Computed values

We ran MS1 on the point defect Mn_Li in antifluorite Li2O (substitution level 1/32) (remark: doubtful: it includes the strain energy of another functional's geometry) and found that its energy of substitution is 4.80 eV.